Computed values

Bi2La4AsN2 in C2/m, #12 by PET-OMat-S (machine-learned potential) → incompressibility 34 GPa